Calculations on an O vacancy near the interface of HfO2 on Ge(001) (1.2 Å into the amorphous HfO2 from interface 1, the upper (001) face of Ge against HfO2, at a site bonded to 1 Ge + 1 Hf) with HSE06 (remark: one site in one model; this method missed its lab check) yield an isotropic hyperfine coupling constant A_iso of the 73Ge nucleus with the most spin density, charge state +1 of -436.6 MHz.